First-principles data

formula  space group  system  method  remark  E_form [eV]
AuPd6Ba2B  R-3m  neutral B vacancy (VB), 40-atom supercell, elemental reference states  HSE  doubtful: it includes the strain energy of another functional's geometry  1.61
Pt2RuSc3  P4/mmm  neutral Sc vacancy (VSc) (14-fold site), 24-atom supercell, elemental reference states  GGA-PBEsol  doubtful  3.68
MoV3Ta2  R-3m  neutral interstitial N (N_{i}), 24-atom supercell, elemental reference states  r²SCAN-L  doubtful: it includes the strain energy of another functional's geometry  -0.70
Zn4Pt3La2Mg  P-4m2  neutral native Zn interstitial (Zn_{i}), 30-atom supercell, elemental reference states  PET-MAD-S 1.6 (machine-learned potential)  -  0.79
Ga2TeSe  -  neutral Ga-on-Te antisite in a sheet, 32-atom cell, from the pure elements  r²SCAN+D3(BJ)  doubtful: it includes the strain energy of another functional's geometry  2.48
Cd2P2O7  P-1  neutral O vacancy (VO) (site 1 of 7), 44-atom supercell, elemental reference states  HSE  doubtful: it includes the strain energy of another functional's geometry  4.12
Al3Ni3PtCo  Pm  neutral interstitial C (C_{i}), 24-atom supercell, elemental reference states  GGA-PBEsol  -  1.60
Mg4RhCu3  P4/mmm  neutral Rh-on-Cu antisite (site 1 of 3), 32-atom cell, from the pure elements  HSE  doubtful: it includes the strain energy of another functional's geometry  -1.34